First-principles data

formula  symmetry  system  functional  remark  result
NbFeS5  P21/m  -  rVV10  -  E_form -0.74 eV per atom
L12 Ni3In  -  Pd_Ni center, 1/24 substitution  DFT (PBEsol)  -  ΔE_sub -0.35 eV
PtAg3  No. 187  Pd_Pt center, 1/9 substitution  r2SCAN meta-GGA  -  unit-cell edge length a 2.832 Å; unit-cell edge length c 9.537 Å; average distance from the impurity site to the 12 nearest atoms 2.856 Å; per-atom volume change ΔV/V0 0.054 %
La3ZnAl3Si2  P-62m  (10-10) surface, 6.2 Å film  r2SCAN meta-GGA  -  E_surf 1.01 J/m^2
Cs2PbCl2Br2  No. 139  -  HSE06 hybrid DFT  -  mean atomic volume 42.2 Å³ per atom
Sc3Zr  No. 59  -  r2SCAN meta-GGA  -  DOS within ~0.4 eV of EF 1.462 states/eV per atom; modulus of rigidity (Hill average) 34.71 GPa; VRH Young's modulus 88.39 GPa; ν_VRH 0.273; longitudinal sound speed in the polycrystalline material 5.363 km s⁻¹; vt (polycrystal) 2.996 km s⁻¹
La2NiSn4  No. 38  (0 1 0) surface, 9.0 Å thick film  HSE06 hybrid DFT  -  workfunction 3.90 eV
CaLa2SbN  No. 123  La_Ca^{×} center, 40-atom cell, μi = μi(pure element)  rev-vdW-DF2  -  formation enthalpy -0.11 eV
CaCu9Cd2  No. 127  (1 0 0) surface, 12.4 Å thick film  HISS  -  DOS within ~0.2 eV of EF 0.217 states/eV per atom
Cd2ZnS2Se  No. 156  F_i^{×} center, 24-atom cell, μi = μi(pure element)  DFT (PBEsol)  -  formation enthalpy -1.77 eV
Ga2Al5As7  No. 160  -  r2SCAN meta-GGA  -  unit-cell edge length a 4.013 Å; unit-cell edge length c 68.78 Å
ZrHf4Co  P4/mmm  -  GAM  -  DOS within ~0.4 eV of EF 1.170 states/eV per atom
Lu2Ni2In  No. 127  (1 0 0) surface, 7.2 Å thick film  optPBE-vdW  doubtful  DOS within ~0.2 eV of EF 0.762 states/eV per atom
Zn6S3Se2Te  Cm  neutral Te-on-Se antisite (site 1 of 2), 36-atom cell, from the pure elements  DFT-LDA  doubtful: it includes the strain energy of another functional's geometry  formation enthalpy 0.69 eV
Sr2CuGa  No. 160  (11-20) surface, 4.3 Å thick film  DFT (PBEsol)  -  E_surf 0.67 J/m^2
ZrTi3Nb3  P21/m  (110) surface, 7.7 Å film  rMS-RPBEl  -  DOS within ~0.2 eV of EF 1.350 states/eV per atom
orthorhombic MoO3  -  Gd_Mo center, Gd doping level: 25%  r2SCAN+rVV10  -  net magnetic moment of the simulation cell (spin only) 6 μ_B; maximum local spin moment 6.749 μ_B
HfCuZn  No. 189  -  BLYP  doubtful: it includes the strain energy of another functional's geometry  E_form -0.23 eV per atom
Rh2Cu2Zn3  No. 166  (0001) surface, 18.1 Å thick film  MS-PBEl  -  DOS within ~0.2 eV of EF 0.523 states/eV per atom
Hf2Zr2Co2In5  No. 10  In_Hf^{×} center, 33-atom supercell  r2SCAN+rVV10  -  DOS within ~0.4 eV of EF 0.481 states/eV per atom
Li2FeAlO4  No. 31  V_O^{×} center (site 1 of 3), 32-atom supercell  DFT (PBEsol)  -  average outward relaxation of the first-neighbor shell around the defect 0.489 Å; maximum displacement of a host atom from its unrelaxed position 1.047 Å
Mg4In5Ga  P4/mmm  (101) surface, 12.8 Å film  N12  doubtful: the cells may differ in a second way, such as a distortion that only some of them made, so their differences needn't come from the stated change  workfunction 3.46 eV
VSn2  P6222  -  DFT (PBEsol)  -  C13 60.02 GPa; C33 226.3 GPa; C44 60.75 GPa; maximum local spin moment 0.479 μ_B; ν_VRH 0.253; longitudinal sound speed in the polycrystalline material 4.787 km s⁻¹
tetragonal YOCl  P4/nmm  neutral Cl vacancy, 24-atom cell, from the pure elements  PET-OMat-S (machine-learned potential)  -  formation enthalpy 3.92 eV